crystal, case, method, remark, quadrupole coupling constant C_Q of ¹¹⁵In [MHz]
"a-InGaZnO4 (low density, 5.53 g/cc)", "In atom (bonded to 6 O; 3.94 Å from the defect) at an O vacancy (charge +2; the missing O was bonded to 3 In and 1 Ga; nearest metals Ga at 2.1 Å, In at 2.3 Å, In at 2.6 Å, In at 2.6 Å and Ga at 3.3 Å)", LAK on r²SCAN geometries, "such values missed their lab check, which had only other elements; a learned potential made the glass; includes a lasting rearrangement of the glass", 130